Simulation summary

At the r²SCAN level, Hf6NbZn5 in Immm shows a nearest neighbours (Hf–Zn) of 2.82 Å and a nearest neighbours (Hf–Nb) of 2.87 Å.

At the r²SCAN level, trigonal Cd2F9K3Pb in P-3m1, No. 164 shows a nearest neighbours (Cd–F) of 2.17 Å, a nearest neighbours (Pb–F) of 2.40 Å and a nearest neighbours (K–F) of 2.79 Å.